DFT results

When ScGaN2 (Pna21) is calculated with HSE06, the electron complexity factor (HSE06) is 2.9, the HSE06 electron effective mass along the lightest direction is 0.75 mₑ, the maximum eigenvalue of the electron effective mass tensor at the HSE06 level is 2.11 mₑ, the HSE06 minimum direct CB1–CB2 splitting near the CBM is 0.01 eV, the assured electron Fermi-surface complexity factor N_v*K* at the HSE06 level is 2.7 and the assured DOS mass m_d* for electrons from HSE06 is 1.97 mₑ. When ordered Hf1.5Zr0.5B (#166) (spin-unpolarized) is calculated with r2SCAN, the density is 9.99 g/cm^3, the cohesion energy is 6.60 eV/atom and the density of states at the Fermi energy is 0.743 per eV per atom. When Sc3V2Si3 (#193) is calculated with r2SCAN, the formation energy is -0.72 eV/atom. We ran r2SCAN on LaFeB (#129) and found that its density is 6.13 g/cm^3, its E_compound − E_competing phases is 35 meV per atom, its cohesion energy is 5.15 eV/atom and its density of states at the Fermi energy is 0.33 per eV per atom. We ran r2SCAN on alpha-zinc orthovanadate and found that its V/N is 11.1 Å³/atom. When La2Ni2In (#55) is calculated with r2SCAN+rVV10, the magnetization M is 0.00 μB per atom. We ran r2SCAN+rVV10, averaged at 300 K on Ag2SnTe2Se (Cmc21) and found that its direction-averaged hole mass is 1.19 mₑ. When TaS5 (#11) is calculated with r2SCAN+D4, the V/N is 21.6 Å³/atom.